## the gas-phase reaction MoH2Cp2 + Si(NH2)4 → MoH(NH2)Cp2 + SiH(NH2)3, second reactant: a molecular model of an amino group; surface modeled: silicon nitride
ωB97X-D3(BJ) results
ΔS_rxn at 298 K and 1 bar: 26.8 J/(mol K)
reaction zero-point energy change ΔE_ZPE: -0.7 kJ/mol

## gas-phase abstraction from Al(C2H5)3 by CH3 to form Al(C2H4)(C2H5)2 and CH4
ωB97X-D3(BJ) results
ΔS_rxn at 298 K and 1 bar: -14.2 J/(mol K)
reaction zero-point energy change ΔE_ZPE: 7.9 kJ/mol

## the gas-phase protolysis Rh(cod)Cp + N2H4 → Rh(NH2NH)(cod) + CpH, cod: 1,5-cyclooctadiene
ωB97X-D3(BJ) results
ΔS_rxn at 298 K and 1 bar: 10.7 J/(mol K)
reaction zero-point energy change ΔE_ZPE: -4.3 kJ/mol

## the gas-phase ligand exchange AlH(CH3)2 + Zn(C2H5)2 → AlH(C2H5)(CH3) + Zn(C2H5)(CH3)
ωB97X-D3(BJ) results
ΔS_rxn at 298 K and 1 bar: 9.4 J/(mol K)
reaction zero-point energy change ΔE_ZPE: 0.2 kJ/mol

## gas-phase reaction between RhH(CO)4 and SiH2 yielding the insertion product Rh(SiH3)(CO)4
ωB97X-D3(BJ) results
ΔS_rxn at 298 K and 1 bar: -157.8 J/(mol K)
reaction zero-point energy change ΔE_ZPE: 16.2 kJ/mol

## the gas-phase ligand exchange WBr5 + BH3 → WHBr4 + BH2Br
ωB97X-D3(BJ) results
ΔS_rxn at 298 K and 1 bar: 24.9 J/(mol K)
reaction zero-point energy change ΔE_ZPE: 4.3 kJ/mol

## the gas-phase ligand exchange Pt(CH3)3Cp + SiH2Cl2 → Pt(CH3)2CpCl + SiH2ClCH3
ωB97X-D3(BJ) results
ΔS_rxn at 298 K and 1 bar: -12.3 J/(mol K)
reaction zero-point energy change ΔE_ZPE: -0.2 kJ/mol

## vapor-phase conversion of GaF3 and Al(CH3)2Cl into GaClF2 and Al(CH3)2F by exchange of ligands
ωB97X-D3(BJ) results
ΔS_rxn at 298 K and 1 bar: 11.4 J/(mol K)
reaction zero-point energy change ΔE_ZPE: 0.0 kJ/mol

## Co(CO)2(NO) + CH3CH2I → Co(C2H5)I(CO)2(NO) (gas phase, oxidative addition)
ωB97X-D3(BJ) results
remark: spin-contaminated; the path may end in a higher isomer of the product
ΔS_rxn at 298 K and 1 bar: -176.2 J/(mol K)
reaction zero-point energy change ΔE_ZPE: 5.2 kJ/mol

## gas-phase reaction HfCpCl3 + Si(NH2)(OSiH3)3 → Hf(NH2)Cl3 + Si(OSiH3)3(cyclo[CHCHCHCHCH]), second reactant: a molecular model of an amino group on oxide; surface modeled: silicon oxynitride
ωB97X-D3(BJ) results
ΔS_rxn at 298 K and 1 bar: 13.5 J/(mol K)
reaction zero-point energy change ΔE_ZPE: -6.4 kJ/mol

## protolytic elimination of HCl from RuCl4 + CH3OH to form Ru(CH3O)Cl3 in the gas phase
ωB97X-D3(BJ) results
remark: a ground state's spin is unsure
ΔS_rxn at 298 K and 1 bar: 0.1 J/(mol K)
reaction zero-point energy change ΔE_ZPE: -10.3 kJ/mol

## gas-phase reaction HfCpCl3 + C6H5OH → Hf(OC6H5)CpCl2 + HCl, second reactant: a molecular model of a phenolic hydroxyl; surface modeled: an oxidised carbon mask, or a resist
ωB97X-D3(BJ) results
ΔS_rxn at 298 K and 1 bar: -40.4 J/(mol K)
reaction zero-point energy change ΔE_ZPE: -12.3 kJ/mol